First-principles data

Ge(110), with one H on each top Ge atom, after adsorbing 1.5 HCl per nm², 1.36 nm² cell by RPBE//r2SCAN+rVV10 (remark: a rebuilt layer, which a real surface needn't reach; r2SCAN+rVV10 missed its lab check on level shifts) → change in vacuum level on surface modification, aligned to the potential in the slab interior 0.42 eV
C diffusion in bulk Ru by r2SCAN+rVV10 (remark: the same calculation in r2SCAN missed its lab check) → migration energy of the C interstitial 1.49 eV